Computed values

Within LDA, Hf3Si3N8 (Imm2) (at p = 8 GPa) is found to have an electron effective mass of 0.91 electron masses.
GeBi2Sb2Te7 (P-3m1) was studied in rev-vdW-DF2 (remark: doubtful: the gap is so narrow that the bands may be inverted), where its electron effective mass equals 0.10 electron masses.
GeHf3O8 (Cmmm) was studied in PBE, where its electron effective mass equals 0.55 electron masses.
Within PBEsol, InGa5N6 (P31m) is found to have an electron effective mass of 0.14 electron masses.
Sc2Ge2Se5 (P-3m1) was studied in PBE, where its electron effective mass equals 0.24 electron masses.
spinel Y2CdS4 (-3% (001) biaxial strain) was studied in PBEsol, where its electron effective mass equals 0.22 electron masses.
Within PBE+D3(BJ), ordered Cd0.5Zn0.5Cl2 (P2/m) is found to have an electron effective mass of 0.37 electron masses.
ZnS (zinc monosulfide) (P6_3mc) (+1.6% (11-20) biaxial strain) was studied in GLLB-SC, where its electron effective mass equals 0.20 electron masses. In the lab, unstrained ZnS (phase not stated) shows an electron mass of 0.28 m_e (300 K).